Computed values

compound	space group	case	method	remark	log10 of the solubility in F atoms per host atom (100 °C)	log10 of the solubility in F atoms per host atom (400 °C)	log10 of the solubility in F atoms per host atom (800 °C)
wolfram (W)	Pm-3n, cubic	F trapped at a vacancy, the lowest of the inequivalent W sites, vacancies in equilibrium, under 1 bar each of HF and H2, if no compound forms	DFT (r2SCAN)	not checked against measurements	-74.1	-42.8	-28.2